Computed values

- AuBiCaSr (space group F-43m): RPA@r²SCAN formation energy -0.90 eV/atom
- Al2BaO9Sr2Zr (space group P-3m1), -0.5% biaxial strain in the (0001) plane: PET-OMat-S (machine-learned potential) lowest optical phonon at the zone centre (negative if imaginary) 97.94 cm⁻¹
- CuF6Pt (space group R-3): rVV10 (remark: doubtful: it includes the strain energy of another functional's geometry) formation energy -1.53 eV/atom
- BrCa2Sb (space group R-3m), on the lattice of Sr2SbBr: mBEEF calculated smallest direct gap 1.905 eV
- Ge2O6Zr (space group P-31m): GW (G0W0@r²SCAN) calculated band gap 5.64 eV
- KCa4Sb3 (space group P4/mmm): MS0 mean electron effective mass 0.60 m_e
- Ca3PtSr (space group Pm-3m): BEEF-vdW lowest optical phonon at the zone centre (negative if imaginary) 43.02 cm⁻¹
- HfMnPtRh (space group F-43m): hybrid DFT (HSE06) net magnetic moment 1.37 μB/atom
- CaCdSe2 (space group R-3m), on the lattice of CaMgSe2: DFT (PBEsol) lowest optical phonon at the zone centre (negative if imaginary) 101.6 cm⁻¹
- Rb3TlCl4 (space group I4/mmm): PET-OMat-S (machine-learned potential) lowest optical phonon at the zone centre (negative if imaginary) 20.55 cm⁻¹
- Mg2Te3Zn (space group Cc): AM05 calculated band gap 1.97 eV
- Cl2Lu2Pb (space group R-3m): r²SCAN+D3(BJ) density of states within about 0.2 eV of the Fermi level 0.117 states/eV per atom
- MoTa10V (space group C2/m): DFT (r2SCAN) volume 17.5 Å³/atom
- L12 Ni3Ge (space group Pm-3m): hybrid DFT (HSE06) volume 11.0 Å³/atom
- MgHg3O4 (space group Pmmm): DFT (PBEsol) lowest optical phonon at the zone centre (negative if imaginary) -49.76 cm⁻¹
- C5MoSi3Ti (space group P3m1): PBEsol+DMFT largest lasting moment of a d shell in the paramagnet 0.185 μB, largest instantaneous moment of a d shell 1.757 μB, mass enhancement of the quasiparticles 1.112